Ag6PdF8 (P-31m) by r2SCAN => ΔE to next VB (same spin) 0.00 eV
Ca2PdCu4As3 (P-4m2) by r2SCAN => interband part of Im ε(ω) at a photon energy of 0.5 eV 31, interband part of Im ε(ω) at a photon energy of 0.75 eV 14, interband part of Im ε(ω) at a photon energy of 1 eV 14, interband part of Im ε(ω) at a photon energy of 1.25 eV 17, interband part of Im ε(ω) at a photon energy of 1.5 eV 18, interband part of Im ε(ω) at a photon energy of 2 eV 18
Sc2Ru3Sn (P-3m1) by r2SCAN => mean atoms-in-molecules (AIM) charge on Sc 1.52 e, mean atoms-in-molecules (AIM) charge on Ru -1.11 e, mean atoms-in-molecules (AIM) charge on Sn 0.28 e
Ba3PdIn3 (C2/m) by r2SCAN => elastic constant C11 38.9 GPa, elastic constant C12 20.7 GPa, elastic constant C13 18.4 GPa, elastic constant C22 33.3 GPa, elastic constant C23 23.4 GPa, elastic constant C33 53.9 GPa
BaReCl6 (R-3) by r2SCAN+rVV10 => heat of formation -1.7 eV/atom
LaRhTe (P63/mmc) by r2SCAN => average imaginary part of the interband relative permittivity (800–2500 nm) 13
Mg4Au5Ga (P4/mmm) by r2SCAN => optical absorption per unit volume of a small spherical particle in water between 400 and 700 nm 7.8 μm²/μm³, optical absorption per unit volume of a small spherical particle in water between 700 and 1350 nm 2.0 μm²/μm³
Hg3Tl (Pm-3m) by r2SCAN => elastic constant C11 29.6 GPa, elastic constant C12 26.3 GPa, elastic constant C44 4.1 GPa